First-principles data

At the EAM (force field) level, monoclinic Pt4Cu3Al (C2/m, no. 12) (remark: doubtful: it relaxed to a cell whose proportions differ from the given one's by over 8%; without LO-TO splitting) shows a maximum zone-center phonon frequency (no LO-TO splitting) of 294 cm⁻¹.

At the DFT-HSE06 level, the tetragonal AgSn(100) surface (I4/m, no. 87) (slab thickness = 10.6 Å) shows a WF of 4.22 eV.

At the HISS level, P on the S site (P_S) (next to 2 Co, 1 Cr and 1 Mg) in orthorhombic MgCoCrS4 (Imma, no. 74) (substitution level 1/16) (remark: doubtful: the run may have ended in a false, metastable or unconverged electronic or spin state) shows a theoretical max. energy gap near EF of 1.016 eV, a theoretical electronic gap between occupied and empty levels of 1.016 eV, a total magnetization of the cell of 13 μ_B and a maximum atom-resolved spin moment of 3.050 μ_B.

According to DFT (LDA), Ge substituting for Co in hcp Co (P63/mmc) (1 in 36) (remark: doubtful: it includes the strain energy of another functional's geometry) has a substitution energy of -0.56 eV.

According to DFT-r2SCAN, SrZnInGa2 (C2) has a mean atomic volume of 22.3 Å^3/atom.

According to DFT-PBEsol, the trigonal PtAu2(11-20) surface (P-3m1, no. 164) (slab thickness = 7.1 Å) has a N(E) within ~0.2 eV of EF of 0.562 states/eV per atom.

According to DFT-HSE06, the orthorhombic Mg4Sn3(100) surface (Immm, no. 71) (slab thickness = 6.5 Å) has a N(E) within ~0.2 eV of EF of 0.384 states/eV per atom.

According to DFT-HSE06, the rhombohedral BaRh2Zn(11-20) surface (R3m, no. 160) (slab thickness = 10.9 Å) (remark: doubtful: it includes the strain energy of another functional's geometry) has a surface energy σ of 1.11 J m-2.

At the DFT-PBEsol level, a neutral Ga vacancy (V_Ga) (12-fold site) in tetragonal AgGa6 (P4/mmm, no. 123) (28-atom simulation cell, Ga-rich chemical potentials) shows an E_f of 0.32 eV.

According to MS-PBEl, tetragonal Hf8Al (I4/mmm, no. 139) (remark: doubtful: it includes the strain energy of another functional's geometry) has a formation energy of -0.07 eV/atom.

At the DFT-PBEsol level, the (100) surface of LaTiPt2Zn (I-4m2) (6.0 Å film) shows a surface energy σ of 1.48 J m-2.

According to DFT-HSE06, Hf3MnIr2 (P4/mmm) has a theoretical band gap of 0.00 eV.